Calculated properties

Cl4Np (space group C2/m, monoclinic) | r2SCAN+rVV10 | ΔHf -2.18 eV per atom; vs measured: Cl4Np (tetragonal, I41/amd): formation enthalpy -992 kJ/mol (298 K)
Ni2PSi (space group Pmmn, orthorhombic) | DFT (r2SCAN) | absorption cross section per unit volume of a small sphere in water from 400 to 700 nm 20 μm²/μm³ | absorption cross section per unit volume of a small sphere in water from 700 to 1350 nm 7.1 μm²/μm³
Sc4CuC2Bi (space group P-6m2) | DFT (r2SCAN) | ρ × λ (worst axis) 253 ×10⁻¹⁶ Ω m² | spin polarisation of the current -2 %
MgNi2Y2 (space group Cmmm, orthorhombic) | DFT (r2SCAN) (remark: metallic, and in good metals electrons carry most of the heat) | Pugh ratio (K/G) 2.28 | speed of longitudinal sound waves 4.52 km/s | speed of sound (transverse waves) 2.38 km/s | average acoustic velocity 2.66 km/s | TD 288 K | κ_min 0.68 W/mK
AgF7Hg3 (space group C2/m, monoclinic) | DFT (r2SCAN) | energy separation between the two highest valence bands 0.32 eV
Y6Au2Se (space group P21/c) | DFT (r2SCAN) | average Y Bader charge 1.21 e | average Au Bader charge -2.77 e | average Se Bader charge -1.70 e
C14H16O (space group P-1, triclinic) | r2SCAN+rVV10 shifted to the HSE06 gap | principal refractive index at 589 nm (axis close to the bc-plane normal) 1.58 | index of refraction at 589 nm for light polarized 3° from the c-axis 1.81 | refractive index at 589 nm in a direction 7° from the b axis 1.87
L12 AlCu3 | DFT (r2SCAN) | ε2 at 0.5 eV excluding the intraband (Drude) term 19 | ε2 at 0.75 eV excluding the intraband (Drude) term 3.7 | ε2 at 1 eV excluding the intraband (Drude) term 1.6 | ε2 at 1.25 eV excluding the intraband (Drude) term 1.0 | ε2 at 1.5 eV excluding the intraband (Drude) term 0.77 | ε2 at 2 eV excluding the intraband (Drude) term 0.81
Pd3Pt2 (space group I4/mmm) | DFT (r2SCAN) (remark: metallic, and in good metals electrons carry most of the heat) | Pugh ratio (K/G) 3.34 | speed of longitudinal sound waves 4.39 km/s | speed of sound (transverse waves) 2.03 km/s | average acoustic velocity 2.29 km/s | TD 276 K | κ_min 0.77 W/mK
Sc4Ni2Sn5 (space group P2/m) | DFT (r2SCAN) | volume per atom 20.6 Å³/atom
As2Pd4SbSr (space group P4/mmm, tetragonal) | DFT (r2SCAN) | ε2 at 0.5 eV excluding the intraband (Drude) term 49 | ε2 at 0.75 eV excluding the intraband (Drude) term 29 | ε2 at 1 eV excluding the intraband (Drude) term 25 | ε2 at 1.25 eV excluding the intraband (Drude) term 16 | ε2 at 1.5 eV excluding the intraband (Drude) term 12 | ε2 at 2 eV excluding the intraband (Drude) term 9.8
Br6CaCeTl (space group P-31c, trigonal) | r2SCAN+U | per-atom electron population of the occupied Tl(6s) states 2.0 | band center ε_6s − E_VBM of occupied Tl states -4.07 eV | per-atom electron population of the occupied Tl(6p) states 0.7 | per-atom electron population of the occupied Ce(5d) states 1.6 | per-atom electron population of the occupied Ce(4f) states 1.2 | band center ε_4f − E_VBM of occupied Ce states -0.13 eV